{"formula": "reaction MoCp2Cl2* → MoCpCl2* + (Cp)* on Mo(110) precovered with 3.4 C2H5 per nm²", "case": "slab cell with a surface area of 1.75 nm²", "xc": "rev-vdW-DF2", "remark": "this method missed its lab check on clean surfaces' barriers; the clean surface's value is doubtful; the clean surface was searched harder than the layer; only an estimate, as no saddle converged", "energy of the transition state less that on the clean surface, both relative to the gas [eV]": 1.69}
{"formula": "the reaction Ru(CH2CHCHCH2)(PhEt)* + O* → Ru(PhEt)* + CH2CHCHCH2O* on Ru(0001) precovered with 5.0 O per nm²", "case": "1.59 nm² cell, PhEt: ethylbenzene", "xc": "RPBE//rev-vdW-DF2", "remark": "the barrier may be far too high, as the path may not begin at the reactant's lowest pose; the clean surface was searched harder than the layer; only an estimate, as no saddle converged; the clean surface's cell may differ in width; the clean surface's value is doubtful; it binds differently on the clean surface", "energy of the transition state less that on the clean surface, both relative to the gas [eV]": 1.01}
{"formula": "reaction Rh(C2H4)2(acac)* → Rh(C2H4)(acac)* + C2H4* on Rh(111) precovered with 23.5 B per nm²", "case": "1.57 nm² cell, acac: acetylacetonate", "xc": "rev-vdW-DF2", "remark": "this method missed its lab check on clean surfaces' barriers; the layer has a lower arrangement that the search missed; the surface itself rearranges; the search may have missed a lower arrangement of the layer; it binds differently on the clean surface; the clean surface's value is doubtful", "energy of the transition state less that on the clean surface, both relative to the gas [eV]": 0.34}